Calculated properties

According to RPBE//rev-vdW-DF2, CH3CH(CH3)OH* dissociation to CH3CH(CH2)OH* + H* on Cl/Mo(110) with 8.0 Cl atoms/nm² (1.12 nm² cell) (remark: the barrier may be too high, as the path starts above the reactants' lowest state; the layer rearranges into a higher form than its reference, and a lower one may exist) has a transition-state level on the energy profile, with the gas-phase reactant as zero of 2.77 eV and a TS energy shift, covered minus clean surface, gas-referenced of 1.93 eV.
At the r2SCAN+rVV10 level, an O atom (in C3H9O3Sn; bonded to C and Sn, and to Zn of the surface) of the adsorbed product of the step O-H* + Sn(OMe)4 → O-Sn(OMe)3* + MeOH on hydroxylated wurtzite ZnO(0001), with 5.6 bridging OH per nm² (coverage 0.92 per nm²) (remark: the slab has an unscreened polarization field; the product may have lower forms) shows an O-C bond distance of 1.41 angstrom, an O-Sn bond distance of 2.08 angstrom, a distance from adsorbate O to the bonded surface Zn atom of 2.01 angstrom and a z coordinate relative to the highest non-hydrogen atom of the slab without adsorbate of 0.7 angstrom.